Computed values

LaVGe₃ (lanthanum vanadium germanide) (space group P6₃/mmc), (101̄0)-oriented surface by DFT (PBEsol) -> surface energy 1.20 J/m2
CaAu₂Si (calcium gold silicide) (space group P2₁/c), (010)-oriented surface by r2SCAN meta-GGA (remark: perhaps lowered by a distortion) -> surface energy 0.87 J/m2
HeLu₂Hf₂O₇ (space group Fd3̄m), (111)-oriented surface by r2SCAN meta-GGA (remark: may be polar) -> surface energy 1.20 J/m2
SrGaAlTe₄ (strontium gallium aluminum telluride) (space group P4/nbm), (110)-oriented surface by r2SCAN+rVV10 -> surface energy 0.45 J/m2
KMo₂SbO₈ (space group P1̄), (101̄)-oriented surface by r2SCAN meta-GGA (remark: perhaps lowered by a distortion) -> surface energy 0.28 J/m2
intermetallic ZrTiNi₂ (space group Amm2), (001)-oriented surface, spin-restricted by r2SCAN meta-GGA -> surface energy 1.71 J/m2
SrInGeH (space group P3m1), (011̄3)-oriented surface by r2SCAN meta-GGA (remark: may be polar) -> surface energy 0.75 J/m2
Na₂In₂SiS₆ (space group Cc), (111)-oriented surface by r2SCAN+rVV10 -> surface energy 0.50 J/m2
RhZn₈Si₇Sb₁₆ (space group I4̄), (102)-oriented surface by r2SCAN meta-GGA -> surface energy 0.65 J/m2
La₆As₅Se (space group C2/m), (101̄)-oriented surface by r2SCAN meta-GGA -> surface energy 0.64 J/m2
C₂H₄O₂SeS (space group Pc), (001)-oriented surface by r2SCAN+rVV10 -> surface energy 0.23 J/m2
intermetallic In₅Sn₂Bi₅ (space group C2/m), (112)-oriented surface by RPBE (remark: perhaps lowered by a distortion) -> surface energy 0.18 J/m2
La2B4O9 (space group P-1), (010) surface by r2SCAN meta-GGA -> surface energy 0.83 J/m2
intermetallic Ta₅Ga₃ (space group I4/mcm), (100)-oriented surface by r2SCAN meta-GGA -> surface energy 2.73 J/m2
pyrite-type CdSe₂, (210)-oriented surface by r2SCAN meta-GGA -> surface energy 0.35 J/m2
intermetallic Au₆InAl₂ (space group C2/c), (101̄)-oriented surface by r2SCAN+rVV10 -> surface energy 1.06 J/m2